| formula | symmetry | case | theory | result |
|---|---|---|---|---|
| Ga2Ge2O7(010) | C2/m | outermost layer Ga, subsurface 2 O | r²SCAN | outward relaxation of surface Ga atoms relative to the slab center -0.43 Å |
| D019 Sc3In(10-10) | - | outermost layer ScIn, subsurface 2 Sc | r²SCAN | outward relaxation of surface In atoms relative to the slab center -0.14 Å; outward relaxation of surface Sc atoms relative to the slab center 0.03 Å |
| Na14Mn2O9(10-10) | P-3 | outermost layer Na, subsurface NaO | r2SCAN+U | outward relaxation of surface Na atoms relative to the slab center 0.08 Å |
| Bi2(SO4)3(0001) | R-3 | outermost layer BiO3, subsurface S3O3 | r²SCAN | outward relaxation of surface O atoms relative to the slab center -0.23 Å; outward relaxation of surface Bi atoms relative to the slab center -0.81 Å |
| Mg2Ni3P(01-12) | R-3m | outermost layer a half-occupied layer of NiP, subsurface Mg | r²SCAN | outward relaxation of surface Ni atoms relative to the slab center -0.10 Å; outward relaxation of surface P atoms relative to the slab center -0.17 Å |
| Pd2RhTe4(110) | C2/m | outermost layer Te, subsurface Pd | r²SCAN | outward relaxation of surface Te atoms relative to the slab center -0.17 Å |
| HfNbCoSi2(100) | C2/m | outermost layer Hf, subsurface Si | r²SCAN | outward relaxation of surface Hf atoms relative to the slab center -0.14 Å |
| AuAl(100) | P21/m | outermost layer Al, subsurface Au | r²SCAN | outward relaxation of surface Al atoms relative to the slab center -0.23 Å |